Calculated properties

Ru3Ni3Ge2Si2 (space group Cm) / r2SCAN / mean distance from the Ru site to its 11 nearest neighbours: 2.636 Å